{"formula": "rhombohedral Sb", "sg": "R-3m", "case": "-2.25% biaxial strain in the (10-10) plane", "xc": "r2SCAN", "Drude plasma energy (mean over directions) [eV]": 2.385, "resistivity times mean free path, ρλ (mean over directions) [10⁻¹⁶ Ω m²]": 90.62, "energy relative to the unstrained cell [meV/atom]": 5.829, "mean in-plane stress, positive in tension [GPa]": -1.293}
{"formula": "B2 IrAl", "sg": "Pm-3m", "xc": "optB86b-vdW", "Drude plasma energy (mean over directions) [eV]": 4.386, "resistivity times mean free path, ρλ (mean over directions) [10⁻¹⁶ Ω m²]": 22.82}